We ran Stillinger-Weber (force field) on Hg₄S₃Se (P3m1, no. 156) and found that its lowest optical phonon at the zone centre (negative if imaginary) is 19.24 cm⁻¹.